Simulation summary

According to DFT (PBEsol), orthorhombic TiHf₂Si₆ in C222 has a length of lattice vector a of 4.822 Å, a b lattice parameter of 8.431 Å and a unit-cell edge length c of 6.724 Å.
At the r2SCAN meta-GGA level, Ti substituting for Hf in HfIr3 in Pm-3m (1 in 8) shows a length of lattice vector a of 3.933 Å, a mean distance between the dopant and its 12 nearest neighbours of 2.746 Å and a relative change in volume per atom of -0.761 %.